First-principles data

At the r2SCAN level, a (100) slab of SrMgGe in Pnma (11.6 Å film) shows a nearest-neighbor distance averaged over all atoms of 2.879 angstrom, a slab thickness between the outermost nuclei of 10.82 angstrom and a minimum nearest-neighbour distance of 2.594 angstrom.
At the r2SCAN level, the (101) surface of Ti3Cu2Ga in P4/mmm (10.8 Å film) shows a nearest-neighbor distance averaged over all atoms of 2.633 angstrom, a slab thickness between the outermost nuclei of 9.765 angstrom and a minimum nearest-neighbour distance of 2.557 angstrom.
According to r2SCAN, the (100) surface of SrAu2Sn2 in P4/nmm (4.6 Å film) has a nearest-neighbor distance averaged over all atoms of 2.817 angstrom, a slab thickness between the outermost nuclei of 3.031 angstrom and a minimum nearest-neighbour distance of 2.706 angstrom.
According to r2SCAN, a (110) slab of Ta8Ni in I4/mmm (20.2 Å film) has a nearest-neighbor distance averaged over all atoms of 2.762 angstrom, a slab thickness between the outermost nuclei of 17.96 angstrom and a minimum nearest-neighbour distance of 2.643 angstrom.
At the r2SCAN level, the (101) surface of B11 TiAg in P4/nmm (5.4 Å film) shows a nearest-neighbor distance averaged over all atoms of 2.764 angstrom, a slab thickness between the outermost nuclei of 5.308 angstrom and a minimum nearest-neighbour distance of 2.693 angstrom.
At the r2SCAN level, a (11-20) slab of Pd2AuTe6 in P-31m (14.2 Å film) shows a nearest-neighbor distance averaged over all atoms of 2.680 angstrom, a slab thickness between the outermost nuclei of 13.17 angstrom and a minimum nearest-neighbour distance of 2.659 angstrom.
According to r2SCAN, a (110) slab of Zn2CdO3 in Cmc2_1 (10.1 Å film) has a nearest-neighbor distance averaged over all atoms of 1.972 angstrom, a slab thickness between the outermost nuclei of 8.485 angstrom and a minimum nearest-neighbour distance of 1.875 angstrom.
At the r2SCAN level, a (110) slab of V3Mn in Fm-3m (4.1 Å film) shows a nearest-neighbor distance averaged over all atoms of 2.334 angstrom, a slab thickness between the outermost nuclei of 2.252 angstrom and a minimum nearest-neighbour distance of 2.278 angstrom.
At the PBEsol level, a (110) surface slab of stannous selenide (about 8 Å thick, with Te for the outermost Se) shows a nearest-neighbor distance averaged over all atoms of 2.883 angstrom, a thickness between the outermost atoms of 6.815 angstrom and a nearest-neighbour separation between a substitutional atom and the host film of 2.974 angstrom.
At the PBEsol level, the (110) surface of MnFe4PtNi4 in P4mm (3.6 Å film) shows a nearest-neighbor distance averaged over all atoms of 2.414 angstrom, a slab thickness between the outermost nuclei of 2.177 angstrom and a minimum nearest-neighbour distance of 2.381 angstrom.
According to PBEsol, a (11-20) surface slab of LaAgPb (about 7 Å thick, with Mg for the outermost Ag) has a nearest-neighbor distance averaged over all atoms of 3.017 angstrom, a thickness between the outermost atoms of 5.413 angstrom and a nearest-neighbour separation between a substitutional atom and the host film of 2.924 angstrom.
According to r2SCAN, a (110) slab of Pd8Al2Sb in C2/m (11.6 Å film) has a nearest-neighbor distance averaged over all atoms of 2.510 angstrom, a slab thickness between the outermost nuclei of 11.17 angstrom and a minimum nearest-neighbour distance of 2.433 angstrom.
According to HSE06, the (311) surface of CaF2 in Fm-3m (11.5 Å film) has a nearest-neighbor distance averaged over all atoms of 2.242 angstrom, a slab thickness between the outermost nuclei of 10.58 angstrom and a minimum nearest-neighbour distance of 2.106 angstrom.
According to r2SCAN, a (010) slab of Pb2FeBiO6 in C2/m (5.7 Å film) (remark: not the ground state) has a nearest-neighbor distance averaged over all atoms of 1.964 angstrom, a slab thickness between the outermost nuclei of 4.802 angstrom and a minimum nearest-neighbour distance of 1.647 angstrom.
At the PBEsol level, a (11-20) slab of FeCo6Pd in P3m1 (3.8 Å film) shows a nearest-neighbor distance averaged over all atoms of 2.353 angstrom, a slab thickness between the outermost nuclei of 2.847 angstrom and a minimum nearest-neighbour distance of 2.222 angstrom.
At the r2SCAN level, a (100) slab of copper cadmium germanium sulfide in I-42m (5.5 Å film) shows a nearest-neighbor distance averaged over all atoms of 2.213 angstrom, a slab thickness between the outermost nuclei of 5.379 angstrom and a minimum nearest-neighbour distance of 2.148 angstrom.
According to r2SCAN, the (100) surface of NaCaClBr2 in Cmcm (6.2 Å film) has a nearest-neighbor distance averaged over all atoms of 2.775 angstrom, a slab thickness between the outermost nuclei of 5.952 angstrom and a minimum nearest-neighbour distance of 2.678 angstrom.
According to r2SCAN, a (010) slab of K2N2F in C2/m (7.6 Å film) has a nearest-neighbor distance averaged over all atoms of 2.007 angstrom, a slab thickness between the outermost nuclei of 5.909 angstrom and a minimum nearest-neighbour distance of 1.147 angstrom.
At the r2SCAN level, a (001) slab of Y2Pt in Pnma (13.1 Å film) shows a nearest-neighbor distance averaged over all atoms of 2.782 angstrom, a slab thickness between the outermost nuclei of 11.73 angstrom and a minimum nearest-neighbour distance of 2.681 angstrom.
According to r2SCAN, a (110) slab of CoPtNi2Al4 in P4mm (4.1 Å film) has a nearest-neighbor distance averaged over all atoms of 2.469 angstrom, a slab thickness between the outermost nuclei of 2.249 angstrom and a minimum nearest-neighbour distance of 2.419 angstrom.
At the r2SCAN level, a (11-20) slab of Ba2PtSi in R3m (4.3 Å film) shows a nearest-neighbor distance averaged over all atoms of 2.740 angstrom, a slab thickness between the outermost nuclei of 2.566 angstrom and a minimum nearest-neighbour distance of 2.369 angstrom.
At the PBEsol level, a (110) slab of CrMnCoSi in F-43m (4.0 Å film) (remark: doubtful) shows a nearest-neighbor distance averaged over all atoms of 2.368 angstrom, a slab thickness between the outermost nuclei of 2.170 angstrom and a minimum nearest-neighbour distance of 2.331 angstrom.
According to r2SCAN, the (100) surface of AgCuZn2 in I-4m2 (5.6 Å film) has a nearest-neighbor distance averaged over all atoms of 2.611 angstrom, a slab thickness between the outermost nuclei of 3.843 angstrom and a minimum nearest-neighbour distance of 2.506 angstrom.
At the r2SCAN level, a (001) slab of Au5Ag6Cu in Immm (6.0 Å film) shows a nearest-neighbor distance averaged over all atoms of 2.800 angstrom, a slab thickness between the outermost nuclei of 4.057 angstrom and a minimum nearest-neighbour distance of 2.706 angstrom.
According to PBEsol, a (110) surface slab of Au5CuBi4 (about 12 Å thick, with P for the outermost Bi) has a nearest-neighbor distance averaged over all atoms of 2.559 angstrom, a thickness between the outermost atoms of 9.517 angstrom and a nearest-neighbour separation between a substitutional atom and the host film of 2.362 angstrom.
According to r2SCAN, the (001) surface of CaIrInGa2Al in Pmma (7.1 Å film) has a nearest-neighbor distance averaged over all atoms of 2.696 angstrom, a slab thickness between the outermost nuclei of 5.639 angstrom and a minimum nearest-neighbour distance of 2.445 angstrom.
According to r2SCAN, the (110) surface of ScHfIrCo in F-43m (9.0 Å film) has a nearest-neighbor distance averaged over all atoms of 2.681 angstrom, a slab thickness between the outermost nuclei of 7.060 angstrom and a minimum nearest-neighbour distance of 2.611 angstrom.
At the HSE06 level, a (001) slab of potassium metatantalate in C2/c (10.5 Å film) shows a nearest-neighbor distance averaged over all atoms of 2.010 angstrom, a slab thickness between the outermost nuclei of 10.06 angstrom and a minimum nearest-neighbour distance of 1.762 angstrom.
According to PBEsol, the (010) surface of Ti2WCo3Ge3 in Amm2 (5.2 Å film) has a nearest-neighbor distance averaged over all atoms of 2.398 angstrom, a slab thickness between the outermost nuclei of 3.806 angstrom and a minimum nearest-neighbour distance of 2.287 angstrom.
At the r²SCAN+D3(BJ) level, a free-standing 2D crystal of Zr2TaSnSe8 in Pm (2 layers) shows a nearest-neighbor distance averaged over all atoms of 2.638 angstrom, a thickness between the outermost atoms of 9.451 angstrom and an average spacing between adjacent layers of 6.184 angstrom.
According to HSE06, a (010) slab of wolframite-type magnesium molybdate (17.1 Å film) has a nearest-neighbor distance averaged over all atoms of 1.832 angstrom, a slab thickness between the outermost nuclei of 15.74 angstrom and a minimum nearest-neighbour distance of 1.745 angstrom.
At the r2SCAN level, a (0001) slab of MnNi3 in P6_3/mmc (8.1 Å film) shows a nearest-neighbor distance averaged over all atoms of 2.470 angstrom, a slab thickness between the outermost nuclei of 6.159 angstrom and a minimum nearest-neighbour distance of 2.456 angstrom.